We ran r2SCAN on MoKLiO₄ (space group I4̄, #82) (using the LiAgMoO₄ cell parameters) (remark: without LO-TO splitting) and found that its highest phonon wavenumber at q = 0 (without LO–TO splitting) is 956 cm^-1.
We ran BLYP on Li2B (space group R-3m) and found that its formation energy from the elements is -0.19 eV atom⁻¹.
When Y4Sn2N (space group I4/mmm) is calculated with PBEsol (remark: without LO-TO splitting), the highest phonon wavenumber at q = 0 (without LO–TO splitting) is 450 cm^-1.
When SnCs₂Cl₂I₂ (space group I4/mmm, #139) ((100)-plane biaxial strain: +1.6%, cell clamped out of plane) is calculated with HISS+SOC (remark: without LO-TO splitting), the highest phonon wavenumber at q = 0 (without LO–TO splitting) is 113 cm^-1.